Simulation summary

* AlGa<sub>3</sub>P<sub>3</sub>Sb (Cm): SevenNet-l3i5 (machine-learned potential) (remark: without LO-TO splitting) top zone-centre optical mode 373 cm-1
* InTe (Fm-3m), +4.5% shear strain between [001] and [110]: SevenNet-l3i5 (machine-learned potential) (remark: without LO-TO splitting) top zone-centre optical mode 89 cm-1